Simulation summary

| Crystal | Space group | Theory | Result |
|---|---|---|---|
| orthorhombic KCu<sub>2</sub>VS<sub>4</sub> | Ama2 | r2SCAN shifted to the HSE06 gap | calculated excess of the optical onset over the energy gap 0.11 eV; E<sub>onset</sub> (direct absorption, α = 10/μm) 2.56 eV; direct absorption coefficient at 589 nm 0.00 per μm; ideal PCE at 0.5 μm absorber thickness (direct transitions only) 17.1 % |
| Ca2Hf3S8 | C2/m | r²SCAN | bulk modulus K 60 GPa |
| CsRb2Mn3Cl9 | R-3m | r2SCAN+U+rVV10 | V<sub>zz</sub> at the Cs nucleus 1.79 ×10²¹ V/m²; EFG asymmetry parameter η at the Cs site 0.00; absolute value of the nuclear quadrupole coupling constant of cesium 0.149 MHz; highest Cs NQR frequency 0.032 MHz; V<sub>zz</sub> at the Rb nucleus 1.03 ×10²¹ V/m²; EFG asymmetry parameter η at the Rb site 0.00 |
| triclinic C<sub>6</sub>H<sub>11</sub>N<sub>2</sub>O<sub>4</sub>P | P-1 | r2SCAN+rVV10 | VB1–VB2 splitting 0.10 eV |
| ScPtSi | Pnma | r²SCAN | shortest Pt–Si bond length 2.44 Å; shortest Sc–Pt bond length 2.86 Å |
| Co3RhIr12 | P4/mmm | HSE06 | calculated band-gap energy 0.00 eV |
| cubic Rb<sub>2</sub>LiGdCl<sub>6</sub> | Fm-3m | r2SCAN+rVV10 | distance to the convex hull 16 meV per atom; cohesive energy 4.00 eV/atom; calculated density 3.33 g/cc |
| monoclinic Rb<sub>4</sub>N<sub>2</sub>Cl<sub>3</sub> | C2/c | r2SCAN+rVV10 | local magnetic moment on N 0.15 μ_B |
| rhombohedral TiRuF<sub>6</sub> | R-3 | r2SCAN+U | avg. Bader vol. (Ti) 6.8 Å3; avg. Bader vol. (Ru) 13.9 Å3; avg. Bader vol. (F) 13.9 Å3 |
| orthorhombic Na<sub>2</sub>ReH<sub>9</sub> | Pnma | r2SCAN shifted to the HSE06 gap | n (E ∥ a, λ = 589 nm) 1.84; real part of the refractive index for E ∥ b at 589 nm 1.82; n<sub>c</sub>(589 nm) 1.83 |
| monoclinic K<sub>2</sub>BaThSe<sub>4</sub> | P2/m | r2SCAN+rVV10 | normalized first moment of the occupied Th 5f projected density of states about the VBM -0.81 eV; number of 4p electrons per selenium atom in filled states 5.0; normalized first moment of the occupied Se 4p projected density of states about the VBM -1.17 eV |
| orthorhombic KAgCO<sub>3</sub> | Pcca | r2SCAN shifted to the HSE06 gap | n (E ∥ a, λ = 589 nm) 1.82; real part of the refractive index for E ∥ b at 589 nm 1.89; n<sub>c</sub>(589 nm) 1.85 |